Simulation summary

the calcium zinc oxide CaZn2O3 [P31m] was studied in r²SCAN, where its volume equals 13.5 Å³/atom.
the lead cadmium tin telluride Pb2CdSnTe4 [P2/m] was studied in GGA-PBEsol, where its bulk modulus equals 48 GPa.
SnGe5SiC [Pm] was studied in GGA-PBEsol, where its mean distance from Ge to its nearest neighbour equals 2.312 Å and its mean distance from Sn to its nearest neighbour equals 2.317 Å.
Within GGA-PBEsol, Cd3Se2Te [Pmm2] (fixed Hg3Se2Te cell) is found to have a mean distance to the nearest neighbour of 2.685 Å and a mean distance from the Cd site to its 4 nearest neighbours of 2.712 Å.
ordered Cd0.8Zn0.2S0.6Se0.4 [R3m] was studied in r²SCAN, where its electron effective mass equals 0.13 m_e.
Ta2NbVN4 [P4mm] was studied in vdW-DF3-opt2 (remark: not the ground state; doubtful), where its calculated band gap equals 0.00 eV.
BiAuOTe [P4/nmm] was studied in GGA-PBEsol, where its lowest optical phonon at the zone centre (negative if imaginary) equals -31.37 cm⁻¹.
Within GGA-PBEsol, WZr2TiN4 [Pmm2] is found to have a volume of 10.6 Å³/atom.
intermetallic La3In2 [Immm] (-2.4% (010) biaxial strain) was studied in PET-OMAD-S (machine-learned potential) (remark: without LO-TO splitting), where its highest zone-center phonon equals 157 cm-1.
Within SevenNet-l3i5+D3(BJ) (machine-learned potential), ScLuSe2BrCl [Pmm2] is found to have a lowest optical phonon at the zone centre (negative if imaginary) of 51.61 cm⁻¹.
copper sulfate [I-4] was studied in RPA@r2SCAN, where its formation energy equals -1.20 eV/atom. In the lab, CuSO4 (orthorhombic, Pnma) shows a formation enthalpy of -769.9 kJ/mol (298 K).
Y2LaO4I [P4/mmm] was studied in LDA, where its calculated band gap equals 1.80 eV.